Calculated properties

Crystal & Space group & Case & Method & Remark & Result \\
\hline
CdAlSbSe & R3m, No. 160 & (0001) in-plane biaxial strain of -1% & DFT (r2SCAN) & - & total energy per atom referenced to zero strain 1.899 meV atom⁻¹; direction-averaged in-plane stress σ$_{ip}$ (positive for tension) -1.064 GPa \\
Lu$_{2}$C$_{3}$N$_{6}$ & R$\bar{3}$c, No. 167 & ε_[1$\bar{1}$00] = -0.8%, uniaxial & DFT (r2SCAN) & - & total energy per atom referenced to zero strain 0.143 meV atom⁻¹; uniaxial tensile stress (negative in compression) -0.380 GPa \\
SrClBr & R$\bar{3}$m, No. 166 & (11$\bar{2}$0) in-plane biaxial strain of -1% & DFT (LDA) & - & total energy per atom referenced to zero strain 1.066 meV atom⁻¹; direction-averaged in-plane stress σ$_{ip}$ (positive for tension) -0.557 GPa \\
beta-TaNO & - & (001) in-plane biaxial strain of +2% & DFT (LDA) & - & total energy per atom referenced to zero strain 13.82 meV atom⁻¹; direction-averaged in-plane stress σ$_{ip}$ (positive for tension) 10.70 GPa \\
Rb5AuI4 & I4/mmm & +0.5% biaxial strain in the (001) plane & DFT (PBEsol) & - & total energy per atom referenced to zero strain 0.212 meV atom⁻¹; direction-averaged in-plane stress σ$_{ip}$ (positive for tension) 0.142 GPa \\
CsYIn$_{2}$I$_{4}$Br$_{2}$ & P1, No. 1 & uniaxially strained by +2% along [001], zero transverse strain & DFT (r2SCAN) & - & total energy per atom referenced to zero strain 0.789 meV atom⁻¹; uniaxial tensile stress (negative in compression) 0.249 GPa \\
cubic perovskite SrSiO$_{3}$ & - & ε_[110] = +1.5%, uniaxial & rigid-ion Morse (force field) & - & total energy per atom referenced to zero strain 1.553 meV atom⁻¹; uniaxial tensile stress (negative in compression) 3.134 GPa \\
calcite-type GaBO$_{3}$ & - & uniaxially strained by +1.6% along [0001], zero transverse strain & DFT (PBEsol) & - & total energy per atom referenced to zero strain 1.659 meV atom⁻¹; uniaxial tensile stress (negative in compression) 4.225 GPa \\
NiAuPb$_{2}$ & P$\bar{3}$m1, No. 164 & -3.6% (10$\bar{1}$0) biaxial strain, out-of-plane dimension fixed & PET-MAD-S 1.6 (machine-learned potential) & - & total energy per atom referenced to zero strain 34.25 meV atom⁻¹; direction-averaged in-plane stress σ$_{ip}$ (positive for tension) -7.736 GPa \\
InAl$_{5}$As$_{3}$P$_{3}$ & P3m1, No. 156 & -3% (0001) biaxial strain, out-of-plane dimension fixed & r2SCAN+D3(BJ) & - & total energy per atom referenced to zero strain 27.00 meV atom⁻¹; direction-averaged in-plane stress σ$_{ip}$ (positive for tension) -6.822 GPa \\
PbSnSSe & R$\bar{3}$m, No. 166 & (0001) in-plane biaxial strain of -1% & PET-MAD-S 1.6 (machine-learned potential) & - & total energy per atom referenced to zero strain 1.106 meV atom⁻¹; direction-averaged in-plane stress σ$_{ip}$ (positive for tension) -0.652 GPa \\
2H-WS$_{2}$ & P6$_{3}$/mmc, No. 194 & +4.5% shear, axes [0001] and [1$\bar{1}$00] & r2SCAN+D3(BJ) & - & total energy per atom referenced to zero strain 1.803 meV atom⁻¹; τ$_{shear}$ 0.643 GPa \\
Ga$_{2}$O$_{3}$ & R3m, No. 160 & -1.5% (0001) biaxial strain, out-of-plane dimension fixed & DFT (PBEsol) & - & total energy per atom referenced to zero strain 8.568 meV atom⁻¹; direction-averaged in-plane stress σ$_{ip}$ (positive for tension) -8.845 GPa \\
In$_{3}$AlAs$_{2}$Sb$_{2}$ & Pmm2, No. 25 & uniaxially strained by +3% along [010], zero transverse strain & DFT (PBEsol) & - & total energy per atom referenced to zero strain 7.348 meV atom⁻¹; uniaxial tensile stress (negative in compression) 2.565 GPa \\
In8SnPb & C2/m & -0.8% biaxial strain in the (010) plane & HSE12s & doubtful: the k-mesh, or the interpolation on it, may be too coarse & total energy per atom referenced to zero strain 0.650 meV atom⁻¹ \\
Ba$_{2}$ZrPbO$_{6}$ & Fm$\bar{3}$m, No. 225 & ε_[111] = +1%, uniaxial & WC & - & total energy per atom referenced to zero strain 0.860 meV atom⁻¹; uniaxial tensile stress (negative in compression) 1.861 GPa \\
Zr$_{4}$CN & Cmmm, No. 65 & (010) in-plane biaxial strain of +2% & PET-OMAD-S (machine-learned potential) & - & total energy per atom referenced to zero strain 13.72 meV atom⁻¹; direction-averaged in-plane stress σ$_{ip}$ (positive for tension) 6.758 GPa \\
Bi$_{5}$SbWO$_{12}$ & P1, No. 1 & (010) in-plane biaxial strain of +3% & DFT (r2SCAN) & - & total energy per atom referenced to zero strain 8.491 meV atom⁻¹; direction-averaged in-plane stress σ$_{ip}$ (positive for tension) 2.662 GPa \\
SrPdAl$_{3}$ & I4mm, No. 107 & +3.38% shear, axes [001] and [110] & PET-OMat-S (machine-learned potential) & - & total energy per atom referenced to zero strain 2.744 meV atom⁻¹; τ$_{shear}$ 1.245 GPa \\
Al$_{5}$P$_{2}$As$_{3}$ & I$\bar{4}$m2, No. 119 & +2% (110) biaxial strain, out-of-plane dimension fixed & DFT (r2SCAN) & - & total energy per atom referenced to zero strain 9.683 meV atom⁻¹; direction-averaged in-plane stress σ$_{ip}$ (positive for tension) 3.397 GPa \\
AlIn$_{3}$P$_{2}$AsSb & P1, No. 1 & ε_[010] = +2%, uniaxial & DFT (PBEsol) & - & total energy per atom referenced to zero strain 1.849 meV atom⁻¹; uniaxial tensile stress (negative in compression) 1.135 GPa \\
RbO2Cl & Cmcm & +1% biaxial strain in the (001) plane & DFT (LDA) & - & total energy per atom referenced to zero strain 0.341 meV atom⁻¹; direction-averaged in-plane stress σ$_{ip}$ (positive for tension) 0.464 GPa \\
ramsdellite TiO2 & Pnma & -1.2% biaxial strain in the (100) plane & DFT (r2SCAN) & - & total energy per atom referenced to zero strain 2.655 meV atom⁻¹; direction-averaged in-plane stress σ$_{ip}$ (positive for tension) -3.145 GPa \\
In$_{2}$S$_{3}$ & R$\bar{3}$c, No. 167 & (11$\bar{2}$0) in-plane biaxial strain of -1% & MACE-MPA-0 (machine-learned potential) & - & total energy per atom referenced to zero strain 1.465 meV atom⁻¹; direction-averaged in-plane stress σ$_{ip}$ (positive for tension) -1.049 GPa \\
CdZn$_{3}$O$_{4}$ & R3m, No. 160 & -2.4% (11$\bar{2}$0) biaxial strain, out-of-plane dimension fixed & SevenNet-l3i5 (machine-learned potential) & - & total energy per atom referenced to zero strain 14.25 meV atom⁻¹; direction-averaged in-plane stress σ$_{ip}$ (positive for tension) -7.364 GPa \\
c-BP & - & ε_[001] = -2.4%, uniaxial & AM05 & - & total energy per atom referenced to zero strain 6.564 meV atom⁻¹; uniaxial tensile stress (negative in compression) -7.501 GPa \\
MoB$_{3}$ & R$\bar{3}$m, No. 166 & +2.4% (0001) biaxial strain, out-of-plane dimension fixed & CHGNet 0.3.0 (machine-learned potential) & - & total energy per atom referenced to zero strain 16.12 meV atom⁻¹; direction-averaged in-plane stress σ$_{ip}$ (positive for tension) 11.18 GPa \\
CuPt-ordered InGaP$_{2}$ & R3m, No. 160 & (10$\bar{1}$0) in-plane biaxial strain of +3% & BEEF-vdW & - & total energy per atom referenced to zero strain 16.69 meV atom⁻¹; direction-averaged in-plane stress σ$_{ip}$ (positive for tension) 3.648 GPa \\
w-BN & - & +3.38% shear, axes [1$\bar{1}$00] and [11$\bar{2}$0] & MACE-MPA-0+D3(BJ) (machine-learned potential) & - & total energy per atom referenced to zero strain 7.168 meV atom⁻¹; τ$_{shear}$ 11.73 GPa \\
ZrSiO$_{4}$ & I4$_{1}$/amd, No. 141 & (110) in-plane biaxial strain of +3% & rigid-ion Morse (force field) & - & total energy per atom referenced to zero strain 20.18 meV atom⁻¹; direction-averaged in-plane stress σ$_{ip}$ (positive for tension) 9.502 GPa \\
6H-SiC & - & +1% (10$\bar{1}$0) biaxial strain, out-of-plane dimension fixed & DFT (PBEsol) & - & total energy per atom referenced to zero strain 3.655 meV atom⁻¹; direction-averaged in-plane stress σ$_{ip}$ (positive for tension) 5.551 GPa \\
Co$_{2}$C & Pnnm, No. 58 & (001) in-plane biaxial strain of -0.75% & PET-OMat-S (machine-learned potential) & - & total energy per atom referenced to zero strain 1.271 meV atom⁻¹; direction-averaged in-plane stress σ$_{ip}$ (positive for tension) -3.011 GPa \\